First-principles data

We ran r²SCAN+rVV10 on SrYb2(PO4)2 (R-3m) and found that its ρ is 6.78 g cm⁻³, its decomposition energy (negative if stable) is 33 meV per atom and its E_coh is 5.92 eV/atom.

When NbRhSb (F-43m) is calculated with DFT-r2SCAN, the calculated band-gap energy is 0.0 eV.

We ran PBE0 on CsBiF6 (caesium hexafluorobismuthate) (Fm-3m) and found that its calculated minimum direct band gap is 6.79 eV and its ρ is 3.02 g cm⁻³.

We ran DFT-HSE06 on Sc2Cm4O9 (C2/m) and found that its calculated minimum direct band gap is 4.47 eV.